{"formula": "Y2CF2", "sg": "P-3m1", "case": "(11-20) surface, 7.3 Å film", "xc": "r2SCAN+D3(BJ)", "ionization potential [eV]": 3.03}
{"formula": "Si3C2Ge", "sg": "P-4m2", "case": "neutral F interstitial, 48-atom cell, from the pure elements", "xc": "r2SCAN+D3(BJ)+SOC", "remark": "doubtful: it includes the strain energy of another functional's geometry", "formation energy [eV]": -1.97}
{"formula": "Ga3SeS2", "sg": "Cm", "case": "sheet, 1 layer", "xc": "PET-OMAD-S+D3(BJ) (machine-learned potential)", "formation energy [eV/atom]": -0.57}
{"formula": "Nb2S10TaV", "sg": "Pm", "xc": "r2SCAN+D3(BJ)+SOC", "volume [Å³/atom]": 26.9}
{"formula": "In3La10Sb3", "sg": "P-62m", "case": "neutral interstitial Sb, cell size N_atoms = 32", "xc": "DFT-r2SCAN", "largest shift of a host atom [Å]": 0.201}
{"formula": "C4MoSi2Ta", "sg": "P3m1", "case": "(11-20) face, 7.8 Å slab", "xc": "DFT-PBEsol", "calculated band gap [eV]": 0.00}
{"formula": "chalcopyrite ZnGeSb2", "sg": "I-42d", "xc": "DFT-PBEsol", "volume [Å³/atom]": 28.1}
{"formula": "Al3PtTaTi", "sg": "Amm2", "case": "substitutional Ir impurity at the Pt site, 1 of 6 replaced", "xc": "DFT-PBEsol", "substitution energy [eV]": 0.64}